Computed values

ωB97M-V//ωB97X-D3(BJ) gives the dissociation of gas-phase HfHF₃⁺ into HfHF₂⁺ and F (remark: not checked against measurements) a ΔE_diss(0 K) of 3.63 eV. r2SCAN meta-GGA predicts that an O atom (bonded to 1 In, 1 Ga and 1 Zn; 3.79 Å from the defect) at an O vacancy (charge 0; the missing O was bonded to 2 In, 1 Ga and 1 Zn; nearest metals Zn at 1.8 Å, In at 1.9 Å, In at 2.7 Å, Ga at 3.3 Å and Ga at 3.5 Å) in a-InGaZnO₄ (cooling rate 270 K/ps) (remark: such values missed their lab check; a learned potential made the glass; includes a lasting rearrangement of the glass) has a ¹⁷O quadrupole coupling constant (C_Q) of 3.50 MHz and a η_Q of 0.38. r2SCAN meta-GGA predicts that arsenic at the dysprosium position (As_Dy) in bixbyite dysprosia (lattice site of multiplicity 8 and Wyckoff letter a, bonded to 6 O, bond lengths averaging 2.28 Å) has a r_min(As–O), charge state q = +2 of 1.91 angstrom, an As dopant offset from the lattice site at q = +2 of 0.00 angstrom, a r_min(As–O), charge state q = 0 of 1.86 angstrom and an As dopant offset from the lattice site at q = 0 of 0.37 angstrom. RPBE ΔSCF on r2SCAN+rVV10 geometries gives a C atom (bonded to 2 H, and to Si and Co of the surface) of intact adsorbed CH2 on CoSi₂(111) without adsorbates, its outer trilayer consisting of one Co plane between two Si planes (areal coverage of 0.91 per square nanometer) (remark: its lab check passed, but had no case like this) a C 1s core-level binding energy (CLBE, Fermi-level reference, aligned to one measured peak) of 282.53 eV.